At the PBEsol with a finer k-mesh on r²SCAN+rVV10 geometries level, a Pca2_1 Hf0.5Zr0.5O2(001) ferroelectric capacitor with Ni(001) electrodes under short-circuit boundary conditions (monodomain ordered-alloy ferroelectric 10 cation layers thick, fcc Ni constrained to its in-plane lattice, abrupt interfaces, polarization with respect to Fm-3m fluorite) (remark: the same calculation in r2SCAN+rVV10 missed its lab check; includes any change in the interface's bonding) shows a change in electron Schottky barrier height on polarization reversal (P away from minus toward the electrode) of -0.46 eV.

According to PBEsol with a finer k-mesh on r²SCAN+rVV10 geometries, a short-circuited Ru(0001)/Hf0.5Zr0.5O2(111)/Ru(0001) capacitor with a polar Pca2_1 film (6 cation planes thick, ordered alloy, hcp Ru strained to fit the film, abrupt single-domain model, polarization counted from cubic fluorite, with Mg in place of all the outermost cations and 1 O removed for each outermost cation at its top interface, at the top electrode) (remark: the same calculation in r2SCAN+rVV10 missed its lab check; includes any change in the interface's bonding) has a change in electron Schottky barrier height on polarization reversal (P away from minus toward the electrode) of 0.56 eV.

According to PBEsol on r²SCAN+rVV10 geometries, a short-circuited Mo(110)/Hf0.5Zr0.5O2(001)/Mo(110) capacitor with a polar Pca2_1 film (8 cation planes thick, ordered alloy, bcc Mo strained to fit the film, abrupt single-domain model, polarization counted from cubic fluorite, with 1 O added for each outermost cation at its top interface, at the top electrode) (remark: the same calculation in r2SCAN+rVV10 missed its lab check; includes any change in the interface's bonding) has a change in electron Schottky barrier height on polarization reversal (P away from minus toward the electrode) of 0.24 eV.

According to PBEsol with a finer k-mesh on r²SCAN+rVV10 geometries, a capacitor at V = 0 (film: wurtzite Ga0.67Sc0.33N (0001), both electrodes: RuAl (001) with Al termination) (t = 8 cation layers, ordered zigzag chains of minority cations, RuAl (CsCl type) strained to film, monodomain, abrupt interfaces) (remark: the same calculation in r2SCAN+rVV10 missed its lab check; includes any change in the interface's bonding) has a change in electron Schottky barrier height on polarization reversal (P away from minus toward the electrode) of 0.20 eV.

At the PBEsol with a finer k-mesh on r²SCAN+rVV10 geometries level, a shorted capacitor of polar (Pca21) ZrO2 (001) between Ti-ended TiN(111) electrodes (8 cation planes thick, rock-salt TiN strained to fit the film, abrupt single-domain model, polarization counted from cubic fluorite, with 1/2 H added for each outermost cation at its top interface, at the top electrode) (remark: the same calculation in r2SCAN+rVV10 missed its lab check; a band edge is near the Fermi level in r2SCAN+rVV10, so carriers may spill into the film; electrons in the film probably pin an interface's barrier; includes any change in the interface's bonding) shows a change in electron Schottky barrier height on polarization reversal (P away from minus toward the electrode) of 0.08 eV.

According to RPBE on r²SCAN+rVV10 geometries, a short-circuited RhAl(110)/wurtzite ZnO(0001)/RhAl(110) capacitor (single-domain film of 8 cation layers, abrupt interfaces, CsCl-type RhAl coherently strained to the film) (remark: the same calculation in r2SCAN+rVV10 missed its lab check; the electrode is strained by up to 6.0%; carriers spilled into the film in r2SCAN+rVV10, so barriers and fields reflect a pinned band edge, not the interface; includes any change in the interface's bonding) has a change in electron Schottky barrier height on polarization reversal (P away from minus toward the electrode) of -1.09 eV.

According to r²SCAN+rVV10, a w-Al0.67Sc0.33N(0001) capacitor (Pt(111) electrodes, shorted, V = 0) (8 cation planes thick, ordered alloy with zigzag chains of the rarer cation, fcc Pt strained to fit the film, abrupt single-domain model, with Ti in place of the metal of the electrode's first plane at its top interface, at the top electrode) (remark: this method missed its lab check; an electrode reconstructed; includes any change in the interface's bonding) has a change in electron Schottky barrier height on polarization reversal (P away from minus toward the electrode) of -0.31 eV and an effective screening length of the electrodes of -0.013 Å.

At the RPBE on r²SCAN+rVV10 geometries level, a shorted capacitor of polar (Pca21) HfO2 (111) between Ru(0001) electrodes (6 cation planes thick, hcp Ru strained to fit the film, abrupt single-domain model, polarization counted from cubic fluorite, with 1/2 O removed and 1/2 F added for each outermost cation at its top interface, at the bottom electrode) (remark: the same calculation in r2SCAN+rVV10 missed its lab check; includes any change in the interface's bonding) shows a change in electron Schottky barrier height on polarization reversal (P away from minus toward the electrode) of -0.25 eV.

According to LDA on r²SCAN+rVV10 geometries, a shorted FeCAP made of (001)-oriented Pca21 Hf0.5Zr0.5O2 and (111)-oriented, tantalum-terminated TaC electrodes (t_FE = 8 cation layers, ordered cations, B1-TaC strained to the FE lattice, abrupt monodomain model, P vs. cubic fluorite) (remark: the same calculation in r2SCAN+rVV10 missed its lab check; includes any change in the interface's bonding) has a change in electron Schottky barrier height on polarization reversal (P away from minus toward the electrode) of -0.71 eV.

According to spin-polarized r²SCAN+rVV10 on geometries relaxed without spin, a shorted capacitor of tetragonal (P4mm) PbZr0.5Ti0.5O3 (001) between V(001) electrodes (17 cation planes thick, ending in (Zr,Ti)O2, ordered alloy, bcc V strained to fit the film, abrupt single-domain model) (remark: the same calculation in r2SCAN+rVV10 missed its lab check; the electrode is strained by up to 5.3%; carriers spilled into the film in r2SCAN+rVV10, so barriers and fields reflect a pinned band edge, not the interface; electrons in the film probably pin an interface's barrier; includes any change in the interface's bonding) has a change in electron Schottky barrier height on polarization reversal (P away from minus toward the electrode) of 0.27 eV.

At the RPBE on r²SCAN+rVV10 geometries level, a shorted capacitor of tetragonal (P4mm) PbZr0.5Ti0.5O3 (001) between Ag(001) electrodes (16 cation planes thick, ending in (Zr,Ti)O2 below and PbO above, ordered alloy, fcc Ag strained to fit the film, single domain, at the bottom electrode) (remark: the same calculation in r2SCAN+rVV10 missed its lab check; sensitive to the k-mesh; an interface reacted; a band edge may be pinned at the Fermi level; includes any change in the interface's bonding) shows a change in electron Schottky barrier height on polarization reversal (P away from minus toward the electrode) of 1.60 eV.

At the r²SCAN+rVV10 level, a Pca2_1 Hf0.5Zr0.5O2(111) ferroelectric capacitor with Pt(111) electrodes under short-circuit boundary conditions (monodomain ordered-alloy ferroelectric 10 cation layers thick, fcc Pt constrained to its in-plane lattice, abrupt interfaces, polarization with respect to Fm-3m fluorite) (remark: this method missed its lab check; an electrode reconstructed; includes any change in the interface's bonding) shows a change in electron Schottky barrier height on polarization reversal (P away from minus toward the electrode) of 0.03 eV and an effective screening length of the electrodes of 0.004 Å.